Simulation summary

Calculations on Cs2HfF6 (caesium hexafluorohafnate) [P-3m1] with HSEsol yield a calculated band gap of 9.53 eV.